DFT results

Crystal & Symmetry & System & Functional & Lattice constant a [Å] & Lattice constant c [Å] & Mean distance from the doped site to its 14 nearest neighbours [Å] & Change in volume per atom [%] \\
\hline
ScGaAl & P$\bar{6}$m2 & point defect W$_{Sc}$, 1 out of 12 & r2SCAN meta-GGA & 4.332 & 3.213 & 2.984 & -1.724 \\